First-principles data

gadolinium aluminum garnet (Gd3Al5O12)
functional: HSE06
calculated E_gap: 5.99 eV
experiment: optical gap = 5.87 eV (garnet, UV/vis absorption)

BaPbHf2(BO3)4 (P-1)
functional: HSE06
calculated E_g (with SOC): 5.02 eV

SrZr(BO3)2 (R-3)
functional: HSE06, on the structure from r2SCAN, of the electrons alone, at long wavelengths
birefringence at the HSE06 level: 0.133
n (HSE06): 1.755

Ca2OBr2 (Ibam)
functional: r2SCAN
ΔH_f: -2.65 eV/atom

vanadium monoxide (Pmmn), temperature: 300
functional: HSE06
remark: without scattering by spins
HSE06 BTE lattice thermal conductivity κ_L in the best-conducting direction at 300 K: 64.71 W m-1 K-1
mean phonon thermal conductivity κ_ph at 300 K for isotopically pure material (Boltzmann transport, HSE06): 54.79 W m-1 K-1
κ_lat (a axis, 300 K, HSE06 BTE): 64.71 W m-1 K-1
κ_L along b at 300 K (BTE, HSE06): 53.26 W m-1 K-1
lattice thermal cond. κ_latt ∥ c (T = 300 K, HSE06, Boltzmann eq.): 46.30 W m-1 K-1

ordered SnSe0.2S0.8 (Ama2)
functional: r2SCAN
total magnetic moment per atom: 0.00 μB per atom

LaAl2N3 (Cmc2_1)
functional: r2SCAN
ΔH_f: -1.56 eV/atom

YCu3Te3 (R-3)
functional: r2SCAN
average volume per atom: 23.9 A^3/atom

BeAl10O16 (R3m), temperature: 300, grain: 20
functional: Boltzmann equation in the hybrid HSE06
mean phonon thermal conductivity at 300 K from Boltzmann transport with the HSE06 hybrid functional: 16.50 W m-1 K-1
lattice contribution to the thermal conductivity at 300 K, minimized over direction (Boltzmann equation, HSE06 hybrid functional): 16.26 W m-1 K-1
lattice thermal conductivity anisotropy ratio κ_max/κ_min at 300 K (BTE, HSE06): 1.04
average fractional linewidth Γ/ω at T = 300 K from the HSE06 phonon BTE: 0.96 %
wave-like tunneling fraction of κ_L at 300 K from the Boltzmann transport equation with HSE06: 7.16 %
isotropically averaged κ_ph for 20 nm grains at 300 K at the HSE06 level: 6.3 W m-1 K-1

BiSn2O6 (P42/mnm)
functional: r2SCAN+rVV10
current spin polarization (I_maj − I_min)/(I_maj + I_min): 0.00 %
v_F (rms): 3.26 10⁵ m/s
lowest plasma frequency ω_p along any direction: 1.11 eV
product of bulk resistivity and electron mean free path: 34.7 10⁻¹⁶ Ω m²
ρ_0λ along the optimal transport axis: 25.3 10⁻¹⁶ Ω m²
ρ × λ (worst-case axis): 134.6 10⁻¹⁶ Ω m²

Ba2RhCd(20-1) surface (P2_1/m)
functional: r2SCAN
electron work function: 2.42 eV

Ga4Te5 (R32)
functional: r2SCAN+rVV10
average volume per atom: 30.1 A^3/atom

Cu3Sn2Sb (P6_3/mmc)
functional: r2SCAN+rVV10
bulk modulus B: 94 GPa

Ag2Te3 (R-3m), (10-14) surface
functional: r2SCAN+rVV10
remark: perhaps lowered by a distortion
surface energy per unit area: 0.50 J m⁻²

hafnium tungstate(111) surface (P2)
functional: r2SCAN
surface energy per unit area: 0.73 J m⁻²

K2NaTeSe2Cl (Amm2), (111) surface
functional: r2SCAN+rVV10
surface energy per unit area: 0.32 J m⁻²

Ca3Fe7Si6O24 (C2)
functional: r2SCAN+U
average volume per atom: 10.6 A^3/atom

ScIn3S6 (P-31c)
functional: r2SCAN
total magnetic moment per atom: 0.00 μB per atom

CuFeTeSe (Pmm2)
functional: r2SCAN
shear modulus G: 19 GPa
tensile modulus: 51 GPa

CaIn2Se4 (Cccm)
functional: r2SCAN+rVV10
shear modulus G: 19 GPa
tensile modulus: 48 GPa

Lu2GeO5 (C2/c)
functional: HSE06
calculated E_gap: 5.55 eV

La7ScMo6O30 (R-3)
functional: r2SCAN+U
volumetric mass density: 5.96 g/cm^3
ΔE vs. competing phases: 2 meV/atom

GaSiCN (R3m)
functional: r2SCAN
average volume per atom: 10.8 A^3/atom

Pr2RuCd4 (P4/nmm)
functional: r2SCAN
average volume per atom: 23.2 A^3/atom

ZnCr(BO3)2 (R-3)
functional: r2SCAN+U
average volume per atom: 8.8 A^3/atom

BaY4Ga2Te4 (P63/mmc)
functional: r2SCAN
average volume per atom: 28.8 A^3/atom

Al2WCl2 (I4/mmm)
functional: r2SCAN
remark: the magnetic order is undecided
total magnetic moment per atom: 0.00 μB per atom

CuBe4O4F (R-3m)
functional: Slack's formula on r2SCAN+U's elastic constants
lattice thermal conductivity estimated with the Slack equation at 300 K: 22.5 W m-1 K-1

iron diantimonide (Pnnm)
functional: r2SCAN
shear modulus G: 63 GPa
tensile modulus: 149 GPa

TiSnF6(010) surface (Cc)
functional: r2SCAN
surface energy per unit area: 0.16 J m⁻²

Cs2NaAs3O9 (P21/c)
functional: r2SCAN
shear modulus G: 12 GPa
tensile modulus: 32 GPa

Pd2InSb (P4/mmm)
functional: PBEsol
calculated E_gap: 0.00 eV